Computed values

According to GGA-PBEsol, La₃TaO₇ (No. 20) (remark: doubtful) has an electron effective mass of 1.28 m_e. At the PBE+D3(BJ) level, Cd₄TeS₃ (No. 215) shows an electron effective mass of 0.10 m_e.